{"formula": "Mg2CoGaGe2(100)", "sg": "P-4m2, no. 115", "case": "without spin polarization", "xc": "r2SCAN", "surface formation energy [J/m2]": 0.91}
{"formula": "K12WO6", "sg": "R-3, no. 148", "xc": "r²SCAN, from the optical spectrum", "ħω_p (Drude) [eV]": 2.00}
{"formula": "Ge4Se", "sg": "Immm, no. 71", "case": "temperature: 300", "xc": "r2SCAN", "remark": "without scattering by electrons", "r2SCAN-BTE phonon thermal conductivity at 300 K, maximised over all directions [W/mK]": 16.88, "isotopically pure average lattice thermal conductivity at 300 K (r2SCAN, BTE) [W/mK]": 11.07, "aa component of the lattice thermal conductivity tensor at 300 K (BTE with r2SCAN force constants) [W/mK]": 4.81, "lattice contribution to the thermal conductivity along b at 300 K (Boltzmann transport, r2SCAN meta-GGA) [W/mK]": 16.88, "r2SCAN BTE lattice thermal conductivity along c at 300 K [W/mK]": 8.80}
{"formula": "Ca2ScNbO6", "sg": "R3", "xc": "r2SCAN", "remark": "without LO-TO splitting", "highest optical phonon frequency at Γ [cm^-1]": 800}
{"formula": "MgPd4Au3", "sg": "I4/mmm", "xc": "r2SCAN", "r2SCAN square-wire resistivity ρ (w = 8 nm, T = 300 K) [μΩ-cm]": 23.9}
{"formula": "Y3CuO6(1-10)", "sg": "P-1, no. 2", "xc": "r²SCAN+U", "E_vac − E_VBM [eV]": 6.15}
{"formula": "BaMg(TeO3)2", "sg": "R-3", "xc": "r2SCAN", "ε∞ (r2SCAN)": 3.58}
{"formula": "Tb3Al", "sg": "P63/mmc, no. 194", "xc": "r2SCAN", "shear modulus G [GPa]": 32, "elastic modulus [GPa]": 79}